Simulation summary

compound	space group	system	theory	remark	result
m-hafnium dioxide	-	Se_O defect, on the O site with 3 Hf neighbours at a mean 2.08 Å, net spin 1 μB at charge +1 and 0 μB at charge 0	r2SCAN	it has rearranged away from the named sites; one charge is never the lowest (negative U); such values missed their lab check	relaxation energy (charge +1, from the geometry of charge 0) 0.89 eV; Huang Rhys factor (charge +1, from the geometry of charge 0) 28; effective phonon energy (charge +1, along the +1/0 configuration coordinate) 25 meV; relaxation energy (charge 0, from the geometry of charge +1) 1.10 eV; Huang Rhys factor (charge 0, from the geometry of charge +1) 33; effective phonon energy (charge 0, along the +1/0 configuration coordinate) 28 meV
diamond (carbon)	-	v_C defect, net spin 0 μB at charge 0 and 1 μB at charge -1, in a metastable form at charge -1	DD-r²SCAN	the spin is unsure; may be a broken-symmetry spin state; such values missed their lab check	relaxation energy (charge 0, from the geometry of charge -1) 0.13 eV; Huang Rhys factor (charge 0, from the geometry of charge -1) 1.5; effective phonon energy (charge 0, along the 0/-1 configuration coordinate) 84 meV; relaxation energy (charge -1, from the geometry of charge 0) 0.12 eV; Huang Rhys factor (charge -1, from the geometry of charge 0) 1.4; effective phonon energy (charge -1, along the 0/-1 configuration coordinate) 80 meV
wurtzite GaN	P63mc	Sb on N's site, net spin 1 μB at charge +1 and 0 μB at charge 0	HSE06	such values missed their lab check	relaxation energy (charge +1, from the geometry of charge 0) 0.47 eV; Huang Rhys factor (charge +1, from the geometry of charge 0) 11; effective phonon energy (charge +1, along the +1/0 configuration coordinate) 35 meV; relaxation energy (charge 0, from the geometry of charge +1) 0.52 eV; Huang Rhys factor (charge 0, from the geometry of charge +1) 11; effective phonon energy (charge 0, along the +1/0 configuration coordinate) 39 meV
4H-carborundum	-	Pt_i defect, net spin 0 μB at charge 0 and 1 μB at charge -1	HSE06	from an extrapolated curve; such values missed their lab check	relaxation energy (charge -1, from the geometry of charge 0) 0.65 eV; Huang Rhys factor (charge -1, from the geometry of charge 0) 20